Simulation summary

Ga3Al2N3As2 [No. 5] / vdW-DF-cx (remark: doubtful: it includes the strain energy of another functional's geometry) / formation energy referenced to the C2 phases of Ga5N3As2 and Al5N3As2: 21.17 meV per atom
GaAl4N3As2 [No. 1] / PBE0 (remark: doubtful: it includes the strain energy of another functional's geometry) / formation energy referenced to the C2 phases of Ga5N3As2 and Al5N3As2: 16.44 meV per atom